[r2SCAN on HSE06 geometries] AlN, zinc–zirconium defect pair (Zn_Al–Zr_Al), charge +1, spin 1/2, about Cs symmetry, nucleus: N with 3 Al at 1.85 to 1.88 Å and 1 Zn at 1.96 Å, 3.3 Å from the atom with the most spin, mean of 2 alike: ¹⁴N quadrupole coupling constant e²qQ/h = 1.11 MHz, Voronoi atomic spin population ρ = 0.062 electrons
[r2SCAN on HSE06 geometries] wurtzite GaN (P63mc), Li on Ga's site next to interstitial F, charge -2, spin 1/2, about Cs symmetry, nucleus: N with 4 Ga at 1.93 to 1.97 Å, 2.76 Å from the atom with the most spin: ¹⁴N quadrupole coupling constant e²qQ/h = 0.19 MHz, Voronoi atomic spin population ρ = 0.071 electrons
[DD-PBE0 on HSE06 geometries] hexagonal BN, nitrogen on the boron site (N_B), at the measured lattice, charge -1, spin 1/2, about Cs symmetry, nucleus: N with 2 B at 1.38 Å, 2.19 Å from the atom with the most spin (remark: a lower, rearranged state exists; the sign means little, as η is near 1): ¹⁴N quadrupole coupling constant e²qQ/h = -2.10 MHz
[r2SCAN on HSE06 geometries] β-N4Si3 (P6_3/m), rhodium on the silicon site (Rh_Si), charge -1, spin 1, about C1 symmetry, nucleus: N with 2 Si at 1.66 Å and 1 Rh at 1.99 Å, 1.99 Å from the atom with the most spin: ¹⁴N quadrupole coupling constant e²qQ/h = -1.56 MHz, Voronoi atomic spin population ρ = 0.139 electrons